DFT results

When CaO$_2$ (space group #15) is calculated with mBJ (remark: doubtful), the mean electron mass is 0.99 electron masses.
When SiBi$_4$Se$_7$ (space group #164) is calculated with rVV10 (remark: doubtful: the gap is so narrow that the bands may be inverted), the mean electron mass is 0.13 electron masses.
We ran DFT (r2SCAN) on Al$_7$PSb$_6$ (space group #119) and found that its mean electron mass is 0.27 electron masses.
We ran rev-vdW-DF2 on CdSn$_2$O$_3$ (space group #31) (at the lattice parameters of Sn$_2$MgO$_3$) and found that its mean electron mass is 0.31 electron masses.
When C$_4$H$_4$N$_8$O$_2$ (space group #14) (-1.2% strain applied along the [001] axis) is calculated with r²SCAN+D3(BJ), the mean electron mass is 4.55 electron masses.
We ran DFT-PBEsol on RbCsP$_2$O$_5$ (space group #1) (remark: doubtful) and found that its mean electron mass is 3.76 electron masses.
We ran mBJ on Ag$_2$SiS$_3$ (space group #36) and found that its mean electron mass is 0.34 electron masses.
When C$_6$H$_{22}$Br$_4$N$_2$Sn (space group #2) (pressurized to 3 GPa) is calculated with DFT (LDA), the mean electron mass is 1.01 electron masses.
We ran hybrid DFT (HSE06) on PbCaLi$_2$Cl$_6$ (space group #146) (-3% strain applied along the [0001] axis) and found that its mean electron mass is 1.03 electron masses.
We ran optB88-vdW on chalcopyrite CuGaTe2 (space group I-42d) and found that its mean electron mass is 0.04 electron masses.
We ran DFT-PBEsol on rhombohedral LaAlO3 (space group R-3c) (+1.2% shear strain between [1-100] and [11-20]) and found that its mean electron mass is 0.63 electron masses.
When C$_{14}$H$_4$I$_6$N$_4$ (space group #2) is calculated with HSE06+D3(BJ), the mean electron mass is 4.60 electron masses.
We ran DFT-PBEsol on Ti$_2$ZrGeO$_8$ (space group #8) and found that its mean electron mass is 1.09 electron masses.
We ran DFT-PBEsol on In2Si2O7 (space group P21/m) (+1.5% uniaxial strain along [100]) and found that its mean electron mass is 0.32 electron masses.
When HgMg$_5$S$_4$Se$_2$ (space group #156) is calculated with DFT (r2SCAN), the mean electron mass is 0.27 electron masses.
We ran DFT (r2SCAN) on ordered PbS$_{0.25}$Se$_{0.25}$Te$_{0.5}$ (space group #44) and found that its mean electron mass is 0.29 electron masses.
When MgB$_2$O$_4$ (space group #87) is calculated with PBEsol+D3(BJ), the mean electron mass is 0.60 electron masses.
When Pb$_2$LiNaS$_3$ (space group #8) is calculated with rMS-RPBEl, the mean electron mass is 0.42 electron masses.
When TlHgRbCl$_6$ (space group #149) (at the lattice parameters of CsHgTlCl$_6$) is calculated with DFT-PBEsol, the mean electron mass is 0.81 electron masses.
We ran DFT-PBEsol on PbBa$_4$O$_5$ (space group #87) (remark: doubtful) and found that its mean electron mass is 0.59 electron masses.
When Mo$_2$PbTl$_2$O$_8$ (space group #166) is calculated with DFT (r2SCAN) (remark: doubtful), the mean electron mass is 1.84 electron masses.
We ran hybrid DFT (HSE06) on ordered LaTa$_{0.5}$Nb$_{0.5}$N$_2$O (space group #6) and found that its mean electron mass is 0.75 electron masses.
We ran PBEsol+D3(BJ) on C$_6$H$_4$ClN$_3$ (space group #2) (pressurized to 1.5 GPa) and found that its mean electron mass is 3.37 electron masses.
When La$_2$Te$_2$S (space group #166) (biaxial ε$_∥$ = +3%, (0001) plane) is calculated with r²SCAN+D4, the mean electron mass is 0.78 electron masses.
When ordered In$_{0.5}$Ga$_{0.5}$TaO$_4$ (space group #8) is calculated with DFT-PBEsol, the mean electron mass is 0.72 electron masses.
When Ga$_2$SiO$_5$ (space group #62) (pressurized to 3 GPa) is calculated with DFT (r2SCAN), the mean electron mass is 0.36 electron masses.
We ran DFT (LDA) on InMgAgTe$_3$ (space group #8) and found that its mean electron mass is 0.07 electron masses.
When Sr$_2$CdO$_3$ (space group #15) is calculated with DFT-PBEsol, the mean electron mass is 0.29 electron masses.
We ran DFT (r2SCAN) on SnMg$_2$Se$_4$ (space group #36) and found that its mean electron mass is 0.36 electron masses.
When ordered Sn$_{0.25}$Ge$_{0.125}$Si$_{0.625}$ (space group #35) is calculated with DFT (r2SCAN), the mean electron mass is 0.32 electron masses.
When Mg$_2$SbPO$_6$ (space group #63) is calculated with DFT-PBEsol, the mean electron mass is 0.84 electron masses.
When LiNCO (space group #160) is calculated with vdW-DF-cx, the mean electron mass is 0.65 electron masses.